Calculated properties

| Compound | Case | Functional | Remark | ΔH(298 K) relative to separated reactants [kJ mol⁻¹] |
|---|---|---|---|---|
| reactant complex of the gas-phase oxidative addition Ir(acac)(CO) + CH3CH2I → Ir(C2H5)(acac)I(CO) | singlet; acac: acetylacetonate | r²SCAN-D4//ωB97X-D3(BJ) | not checked against measurements | -150.1 |